am-In2O3, In atom (bonded to 6 O; 2.72 Å from the defect) at interstitial H (charge -1; as a hydroxyl; nearest metals In at 2.5 Å, In at 2.7 Å, In at 2.9 Å, In at 2.9 Å and In at 3.1 Å) | HSE06 on r2SCAN geometries (remark: such values missed their lab check, which had only other elements; a learned potential made the glass; the structure isn't a minimum in HSE06; it may ionize in a larger cell; metals trap two of the electrons, and in HSE06 such forms are almost never as stable as charge +1) | ¹¹⁵In NQCC (C_Q): -220 MHz